DFT results

rhombohedral Ca₃Pt₈Ga (No. 160)
functional: r²SCAN
states at Fermi level with spin-orbit coupling: 0.44 per eV per atom

monoclinic NiTe₂Se₂ (No. 12)
functional: r2SCAN+rVV10
states at Fermi level with spin-orbit coupling: 0.43 per eV per atom